DFT results

InAl3SbAs3 (P3m1), -1.5% biaxial strain in the (10-10) plane by r2SCAN -> V/N 25 Å³ per atom
Zr2MoN (No. 71) by mBEEF -> N(E) within ~0.2 eV of E_F 0.689 states/eV per atom, mean magnitude of the group velocity on the Fermi surface 3.110 10⁵ m/s
MgZn4SSe4 (No. 160) by AM05 (remark: doubtful: it includes the strain energy of another functional's geometry) -> heat of formation -0.8 eV atom⁻¹
FePbF6 (No. 148), same cell size and shape as FeSnF6 by HSE06 -> net magnetic moment μ 0.5 μ_B/atom
MnAuGa (P63/mmc) by MS-PBEl -> N(E) within ~0.2 eV of E_F 0.480 states/eV per atom, spin polarisation near the Fermi level -47.17 %, highest spin moment of any atom 3.795 μ_B
YAu (Cmcm) by SCAN+rVV10 -> N(E) within ~0.2 eV of E_F 0.687 states/eV per atom, mean magnitude of the group velocity on the Fermi surface 3.913 10⁵ m/s
HfZrZnGa (No. 119) by PBEsol -> N(E) within ~0.2 eV of E_F 0.696 states/eV per atom, mean magnitude of the group velocity on the Fermi surface 3.996 10⁵ m/s, G_H 50.58 GPa, Hill-averaged Young's modulus 133.0 GPa, single-crystal elastic constant C11 176.3 GPa, single-crystal elastic constant C12 80.70 GPa
La2TaNb3Au4 (No. 21) by HSE06 -> lowest zone-centre optic mode frequency (negative when imaginary) -82.22 cm⁻¹
Al2BP2As (No. 119), (001) in-plane biaxial strain of -0.8% by PBEsol -> strain energy per atom 1.196 meV atom⁻¹, mean in-plane normal stress in the tension-positive convention -1.336 GPa
chalcopyrite MgSiAs2 (I-42d), -3% biaxial strain in the (110) plane by r2SCAN -> lattice strain Δd/d_0 of the (110) planes 2.738 %
Y4Te5Se3 (No. 42) by optPBE-vdW -> N(E) within ~0.4 eV of E_F 0.185 states/eV per atom
Ga2PAs (P21/m) by PET-OMAD-S (machine-learned potential) (remark: without LO-TO splitting) -> highest phonon wavenumber at q = 0 (without LO–TO splitting) 362 cm⁻¹